Simulation summary

tetragonal Au1 Ni2 Zr2(100) surface [P4/mbm], 10.4 Å thick by r2SCAN meta-GGA => surface energy 2.07 J m-2
monoclinic Br5 Cl1 N2 Y4 [Cm] by TPSS (remark: doubtful: it includes the strain energy of another functional's geometry) => E_f -2.02 eV/atom
LaC8 [P6/mmm] by MACE-MPA-0 (machine-learned potential) => E_f -0.18 eV/atom
tetragonal Ag4 Ba3 La1(110) surface [P4/mmm], 13.9 Å thick by DFT (PBEsol) => average DOS within approximately ±0.2 eV of the Fermi level 1.011 states/eV per atom
rhombohedral Ga2 In1 Rh1 Sc4(11-20) surface [R-3m], 4.7 Å thick by r²SCAN+rVV10+SOC (remark: doubtful: it includes the strain energy of another functional's geometry) => surface energy 1.29 J m-2
YTaO4 [I41md], (110) surface, 12.2 Å film by DFT (PBEsol) => theoretical VBM–CBM gap 3.58 eV; vs measured: bulk YTaO4 (phase not stated): optical gap = 5.0 eV (luminescence excitation spectrum)
monoclinic Ba2 O8 Zr3 [C2/m], Ta substituting for Zr (site 1 of 2), substituted fraction x = 1/6 by r2SCAN meta-GGA => cell parameter a 12.56 Å, cell parameter along the b axis 6.654 Å, c-axis length 5.449 Å, average nearest-neighbor distance at the 6-coordinate dopant site 2.020 Å, ΔV_atom/V_atom -1.270 %
Zr2Co12GaSi6 [P1], middle pair by MACE-MPA-0 (machine-learned potential) => pair interaction energy E_int (negative values indicate attraction) 0.605 eV
tetragonal Ag2 Au1 Sn1 [I-4m2], Pt substituting for Ag (site 1 of 2), substituted fraction x = 1/16 by optB88-vdW (remark: doubtful: it includes the strain energy of another functional's geometry) => substitution energy E_sub -0.40 eV
YCo2Zn [R3m], neutral Zn-on-Co antisite (site 1 of 2), 32-atom cell, from the pure elements by SevenNet-l3i5 (machine-learned potential) => energy of formation 0.38 eV
cubic Co1 Fe1 Mn1 Ti1(110) surface [F-43m], 6.1 Å thick by DFT (PBEsol) (remark: doubtful) => workfunction 4.61 eV
monoclinic F2 Ni1 S6 [C2/m], two-dimensional crystal, 2-layer by r²SCAN+rVV10 (remark: not the ground state; doubtful: the k-points may have missed a band edge, or a crossing of bands) => theoretical VBM–CBM gap 1.37 eV
tetragonal Na4 O5 U1(001) surface [I4/m], 6.9 Å thick by HSE06 hybrid DFT => CBM depth below vacuum 1.10 eV
rhombohedral Ca1 F6 Mn1 [R-3] by DFT (PBEsol) => cell parameter a 5.391 Å, c-axis length 14.03 Å; vs measured: a = 5.21, c = 14.13 Å (LiSbF6 type)
tetragonal ordered Mg0.5Hg0.5Te [P-4m2] by r2SCAN meta-GGA => theoretical largest gap near EF 0.998 eV, theoretical E_LUMO − E_HOMO 0.998 eV
trigonal F2 O6 P2 Ti1 [P-3m1], two-dimensional crystal, 1 layer thick by mTASK => CBM depth below vacuum 4.47 eV
Ca2Pd4InSb3 [P-4m2], neutral Pd-on-Ca antisite, 30-atom cell by HSE06 hybrid DFT => average DOS within approximately ±0.4 eV of the Fermi level 0.401 states/eV per atom
orthorhombic In1 P1 Sr1(100) surface [Pnma], 7.4 Å thick by PET-MAD-S 1.6 (machine-learned potential) => surface energy 0.90 J m-2
hexagonal Mg3 Y1 Zn3(0001) surface [P63/m], 11.4 Å thick by HSE06 hybrid DFT (remark: doubtful: it includes the strain energy of another functional's geometry) => surface energy 1.01 J m-2
monoclinic Cu1 Fe1 I4 [C2] by DFT (PBEsol) => cell parameter a 8.484 Å, cell parameter along the b axis 11.28 Å, c-axis length 6.005 Å
tetragonal Mo1 Nb7 [P4/mmm], neutral Nb vacancy (site 2 of 4), calculated in a cell of 32 atoms by HISS => average DOS within approximately ±0.4 eV of the Fermi level 1.008 states/eV per atom
zinc-blende aluminium arsenide by revPBE0 => theoretical largest gap near EF 2.955 eV, theoretical E_LUMO − E_HOMO 2.955 eV; vs measured: band gap = 2.16 eV (298 K)
trigonal Cr1 Cs2 H6 Mg1 [P-3m1] by r2SCAN meta-GGA => electron effective mass 1.51 m_0
tetragonal In1 Ru2 Ta1(110) surface [P4/mmm], 9.0 Å thick by PET-MAD-S 1.6 (machine-learned potential) => surface energy 2.31 J m-2
monoclinic B2 Mo1 Ni1(110) surface [P21/m], 11.6 Å thick by DFT (PBEsol) => surface energy 2.99 J m-2
perovskite lanthanum yttriate(001) surface, 5.8 Å thick by r²SCAN+D3(BJ)-ATM => ionisation energy 5.42 eV
orthorhombic Hg1 O3 Zn2(010) surface [Fdd2], 15.3 Å thick by r²SCAN+SOC => theoretical minimum direct band gap 0.465 eV
tetragonal Ir1 Pt2 Zr1 [P4/mmm], neutral interstitial N atom, pure-element reservoirs, 32-atom supercell by r²SCAN+rVV10 => energy of formation 1.97 eV
hexagonal Cu1 In5 Ni6 [P-6m2], Cd substituting for In (site 2 of 4), substituted fraction x = 1/15 by HSE06 hybrid DFT => average DOS within approximately ±0.4 eV of the Fermi level 0.322 states/eV per atom
tetragonal Ru3 Ti4 W1(110) surface [P4/mmm], 8.6 Å thick by r²SCAN+rVV10 => average DOS within approximately ±0.2 eV of the Fermi level 0.872 states/eV per atom
Ni8Cu [I4/mmm], neutral Ni vacancy (next to 1 Cu and 11 Ni), 27-atom cell by r2SCAN meta-GGA => mean radial shift ⟨Δr⟩ of the defect's first neighbours (negative if inward) -0.025 Å, largest displacement magnitude among host-lattice atoms 0.046 Å
monoclinic Al2 Mg1 Pd1 Pt2 Zr3 [Cm] by DFT (PBEsol) => average DOS within approximately ±0.4 eV of the Fermi level 0.567 states/eV per atom